First-principles data

Q: What does PBEsol give for anatase TiO2 with 1 Nd for Ti and 1 interstitial H in 16 formula units (lowest arrangement found, stress-free, space group Pm, the ideal anatase cell's axes a ≤ b) (remark: the same calculation in r2SCAN+rVV10 missed its lab check)?
A: The soft-mode frequency ωs in the a direction is 57 1/cm, the frequency of the soft mode polarized along b is 124 1/cm, the soft phonon frequency for polarization along c is 274 1/cm, the soft-mode fraction of the ionic dielectric tensor component ε_ion,aa is 0.16, the proportion of the ionic dielectric response along b arising from the soft phonon is 0.12 and the relative contribution of the soft mode to the lattice dielectric constant along c is 0.11.

Task: estimate the r2SCAN+rVV10 result for rutile TiO2 with 2 In for Ti and 2 interstitial H in 8 formula units (lowest arrangement found, stress-free, space group Pm, the ideal rutile cell's axes a ≤ b) (remark: this method missed its lab check; another form of the cell is lower in this method; the cell is polar, so this may be a frozen ferroelectric's response; undoped rutile TiO2 comes out much too soft).
Answer: soft-mode frequency ωs in the a direction 115 1/cm, frequency of the soft mode polarized along b 115 1/cm, soft phonon frequency for polarization along c 111 1/cm, soft-mode fraction of the ionic dielectric tensor component ε_ion,aa 0.23, proportion of the ionic dielectric response along b arising from the soft phonon 0.30 and relative contribution of the soft mode to the lattice dielectric constant along c 0.23

Task: estimate the LDA result for a (110) BaTiO3/BaSnO3 perovskite SL (3 and 1 cation planes in turn, stress-free, space group Pmm2, pseudocubic axes a ≤ b) (remark: the same calculation in r2SCAN+rVV10 missed its lab check; the cell is polar, so this may be a frozen ferroelectric's response).
Answer: soft-mode frequency ωs in the a direction 83 1/cm, frequency of the soft mode polarized along b 83 1/cm, soft phonon frequency for polarization along c 145 1/cm, soft-mode fraction of the ionic dielectric tensor component ε_ion,aa 0.14, proportion of the ionic dielectric response along b arising from the soft phonon 0.14 and relative contribution of the soft mode to the lattice dielectric constant along c 0.15

Q: What does LDA give for perovskite-structured LaLuO3 (film orientation: (111), biaxial strain: -2%, SG: P21/c, axes: pseudocubic, a ≤ b ≤ c) (remark: the same calculation in r2SCAN+rVV10 missed its lab check; r2SCAN+rVV10 missed a lab check of how strain shifts anatase's soft mode)?
A: The soft-mode frequency ωs in the a direction is 93 1/cm, the frequency of the soft mode polarized along b is 139 1/cm, the soft phonon frequency for polarization along c is 139 1/cm, the soft-mode fraction of the ionic dielectric tensor component ε_ion,aa is 0.29, the proportion of the ionic dielectric response along b arising from the soft phonon is 0.18 and the relative contribution of the soft mode to the lattice dielectric constant along c is 0.18.